Simulation summary

HSE predicts that a neutral vacant Sc site (Va_Sc) in ScHf4N4 (I4/m) (pure-element reservoirs, 36-atom supercell) (remark: doubtful: it includes the strain energy of another functional's geometry) has a defect formation energy of 2.5 eV.